Q: What does DFT (r2SCAN) give for Sc15CrC8 (P3m1)?
A: The heat of formation is -0.5 eV/atom.

Task: estimate the DFT (r2SCAN) result for Ag1 Hg1 O2 (C2/m, monoclinic).
Answer: heat of formation -0.3 eV/atom

Task: estimate the hybrid DFT (HSE06) result for clinoenstatite-type MgGeO₃.
Answer: heat of formation -2.2 eV/atom
In the lab, MgGeO3 (phase not stated) shows a formation enthalpy of -1208.3 kJ/mol (298 K).

Q: What does DFT (r2SCAN) give for Li1 N4 Re1 Sr2 (P2₁/m, monoclinic)?
A: The heat of formation is -1.0 eV/atom.

Q: What does DFT (r2SCAN) give for Ca1 Mg4 Zn1 (Pmma, orthorhombic)?
A: The heat of formation is -0.1 eV/atom.

Task: estimate the r²SCAN+rVV10 result for Rb2Pt(CN)4 (P21/c).
Answer: heat of formation -0.3 eV/atom

Q: What does r²SCANh give for Cr11 Si24 V1 (F222, orthorhombic)?
A: The heat of formation is -0.2 eV/atom.

Task: estimate the r²SCAN+rVV10 result for ZnPdF6 (R-3).
Answer: heat of formation -1.9 eV/atom

Q: What does hybrid DFT (HSE06) give for In1 O3 Pr1 (Pnma, orthorhombic)?
A: The heat of formation is -2.5 eV/atom.

Q: What does r²SCAN+D4 give for [BO2(OH)](HNO3)15(XeF2)16 (Cm)?
A: The heat of formation is -0.6 eV/atom.

Q: What does r²SCAN+rVV10 give for Hg1 Pt2 S3 (P3̄m1, trigonal)?
A: The heat of formation is -0.4 eV/atom.

Task: estimate the r²SCAN+rVV10 result for Cu1 Hg1 Se2 (I4̄2d, tetragonal).
Answer: heat of formation -0.2 eV/atom

Task: estimate the DFT (PBEsol) result for Nb5Te4 (I4/m).
Answer: heat of formation -0.4 eV/atom

Task: estimate the DFT (r2SCAN) result for CaCuAs (P63/mmc).
Answer: heat of formation -0.9 eV/atom

Q: What does DFT (r2SCAN) give for Ta4Al2C (Fd-3m)?
A: The heat of formation is -0.4 eV/atom.

Q: What does DFT (r2SCAN) give for Au1 Ge32 Si31 (P4̄3m, cubic)?
A: The heat of formation is 0.0 eV/atom.

Q: What does DFT (r2SCAN) give for Hf1 N2 U1 (R3̄m, rhombohedral)?
A: The heat of formation is -1.8 eV/atom.

Task: estimate the r²SCAN+rVV10 result for O4 Ti1 Zr1 (P2/c, monoclinic) (without spin polarization).
Answer: heat of formation -3.6 eV/atom
In experiments on O4 Ti1 Zr1 (Pbcn), the formation enthalpy is -2024.1 kJ/mol (298 K).

Task: estimate the DFT (r2SCAN) result for LiRh2Ge (Fm-3m).
Answer: heat of formation -0.7 eV/atom

Q: What does r²SCAN+rVV10 give for Ba1 Cd2 (Imma, orthorhombic)?
A: The heat of formation is -0.4 eV/atom.

Q: What does DFT (r2SCAN) give for Cu3 Ni4 O12 Zr1 (Im3̄, cubic)?
A: The heat of formation is -1.3 eV/atom.

Q: What does r²SCAN+rVV10 give for Br4 Sn1 (P2₁/c, monoclinic)?
A: The heat of formation is -0.7 eV/atom.
In the lab, it shows a formation enthalpy of -377.4 kJ/mol (298 K).

Task: estimate the r²SCAN+rVV10 result for I1 Sb1 Se1 (Pnma, orthorhombic).
Answer: heat of formation -0.4 eV/atom
In experiments on it, the formation enthalpy is -22.3 kcal/mol (vapour pressure measurement).

Task: estimate the hybrid DFT (HSE06) result for BeCdGe2As4 (I-4).
Answer: heat of formation -0.2 eV/atom